Calculated properties

clean Si(100)-p(2×2) surface with asymmetric dimers, Ga atom (in C2H6Ga; bonded to 2 C, and to Si of the surface) of reacted GaMe3 (split into C2H6Ga (on Si) and CH3 (on Si)), coverage 0.85 per nm²
functional: r²SCAN+rVV10
remark: other products may be lower
Ga-C bond distance: 1.96 angstrom
Ga–Si bond length to the surface: 2.38 angstrom
vertical offset Δz from the highest non-H atom of the pre-adsorption surface: 1.7 angstrom

bare CoSi2(111), ending in a Si-Co-Si trilayer, Ga atom (in C4H10Ga; bonded to 2 C, and to Co and Si of the surface) of reacted GaEt3 (split into C4H10Ga (on Co and Si) and C2H5 (on Si)), coverage 0.91 per nm²
functional: r²SCAN+rVV10
remark: other products may be lower
Ga-C bond distance: 1.99 angstrom
Ga–Co bond length to the surface: 2.52 angstrom
Ga–Si bond length to the surface: 2.71 angstrom
vertical offset Δz from the highest non-H atom of the pre-adsorption surface: 1.9 angstrom

bare (111)-oriented aluminum surface, Ga atom (in C2H6Ga; bonded to 2 C, and to 2 Al of the surface) of reacted GaMe3 (split into C2H6Ga (on Al) and CH3 (on Al)), coverage 0.91 per nm²
functional: r²SCAN+rVV10
remark: other products may be lower
Ga-C bond distance: 1.99 angstrom
length of the shortest bond from gallium to surface aluminum: 2.66 angstrom
maximum bond length r$_{max}$(Ga–Al_surf): 2.79 angstrom
vertical offset Δz from the highest non-H atom of the pre-adsorption surface: 2.3 angstrom

bare (111)-oriented rhodium surface, Ga atom (in CH3Ga; bonded to C, and to 3 Rh of the surface) of reacted GaMe3 (split into CH3Ga (on Rh) and 2 × CH3 (on Rh)), coverage 1.01 per nm²
functional: r²SCAN+rVV10
remark: other products may be lower
Ga-C bond distance: 1.95 angstrom
length of the shortest bond from gallium to surface rhodium: 2.42 angstrom
maximum bond length r$_{max}$(Ga–Rh_surf): 2.57 angstrom
vertical offset Δz from the highest non-H atom of the pre-adsorption surface: 1.9 angstrom

Si$_{0.5}$Ge$_{0.5}$(100)-(2×1) with the dangling bond of every dimer atom saturated by one H, Ga atom (in C2H6Ga; bonded to 2 C, and to Ge of the surface) of reacted GaMe3 (split into C2H6Ga (on Ge) and CH3 (on Si)), coverage 0.82 per nm²
functional: r²SCAN+rVV10
remark: one random arrangement of the alloy; other products may be lower
Ga-C bond distance: 1.96 angstrom
Ga–Ge bond length to the surface: 2.44 angstrom
vertical offset Δz from the highest non-H atom of the pre-adsorption surface: 2.5 angstrom